Calculated properties

rhombohedral ordered Mg0.5Zn0.5Te [No. 160] / DFT (PBEsol) / energy of formation: -0.59 eV per atom